| crystal | space group | system | functional | remark | ionization potential [eV] |
|---|---|---|---|---|---|
| ordered Hf₀.₇₅Zr₀.₂₅S₀.₅Se₁.₅ | Pm | atomically thin sheet, layer count 1 | rVV10 | - | 5.82 |
| BeCd₃Te₄(100) | I-42m | 15.7 Å thick film | vdW-DF3-opt2 | - | 5.58 |
| Cs4Cl3Br | I4/mmm | (100) surface, 10.5 Å film | PBEsol+D3 | - | 5.58 |
| InAl₃BAs₅(11-20) | R3m | 7.9 Å thick film | r2SCAN | - | 5.32 |
| RaSr2F6 | I4/mmm | (100) surface, 8.4 Å film | HSE06 | - | 7.84 |
| cubic diamond (carbon) | - | (111) slab, film thickness: 8.2 Å, termination: H | PBEsol+D3(BJ) | - | 3.54 |
| ordered Mg₂Si₀.₂₅Sn₀.₇₅(111) | Pm-3m | 11.5 Å thick film | LDA | - | 3.53 |
| C₂N₂H₅Cl | Cmc2₁ | atomically thin sheet, layer count 1 | r²SCAN+D3(BJ) | doubtful | 7.52 |
| ZnTeMoO6 | P21212 | sheet, 1 layer | LDA | - | 8.13 |
| NaBH₃(010) | P-1 | 12.7 Å thick film | r2SCAN | - | 4.98 |
| Ca₂ZnNAs(010) | P2₁/m | 3.8 Å thick film | r2SCAN | - | 2.86 |
| Cd₃SnSe₄(100) | I-42m | 15.6 Å thick film | PBEsol | - | 4.94 |
| calcium peroxide (CaO₂) | - | thin (001)-oriented layer, ≈14 Å thick, Ca → Mg substitution at the outermost Ca sites | HSE06 | - | 6.15 |
| ordered Hg₀.₈Zn₀.₂S(100) | I-4m2 | 8.1 Å thick film | r2SCAN | - | 5.73 |
| SnZnSe₂ | P6₃mc | atomically thin sheet, 3 monolayers | r2SCAN | doubtful | 6.45 |
| RbAlSbH | R3m | (11-20) surface, 4.4 Å film | r2SCAN | - | 3.80 |
| TiP2O6F2 | P-3m1 | sheet, 1 layer | r²SCAN+D3(BJ) | - | 8.16 |
| La₂YCu₃O₆(110) | C2/m | 10.8 Å thick film | LDA | - | 4.21 |
| ordered Ga₀.₇₅Al₀.₂₅P₀.₂₅As₀.₇₅(11-20) | P3m1 | 4.0 Å thick film | AM05 | - | 5.45 |
| Tl2PtCl6 | Fm-3m | (111) surface, 11.2 Å film | r2SCAN | - | 7.04 |
| sodium hexachlorozirconate (Na₂ZrCl₆) | R-3 | atomically thin sheet, 4 monolayers | MS-PBEl | - | 8.15 |
| Rb2SbF5 | Cmcm | (001) surface, 6.8 Å film | HISS+SOC | - | 7.13 |
| Y₂PbTe₄(001) | C2/m | 13.6 Å thick film | r2SCAN | - | 5.58 |
| CaS2C2O6F6 | R-3 | sheet, 1 layer | HSEsol | - | 9.35 |